Within r2SCAN+rVV10, In_6 on the (101) face of α-cristobalite SiO2, single silanol number 4.9 OH/nm² (lowest form found, unreacted with the surface) (remark: this method missed its lab check; a larger cell may hold a lower, longer shape) is found to have a reaction energy for dissociation into adsorbed fragments of 4 and 2 atoms of 2.21 eV.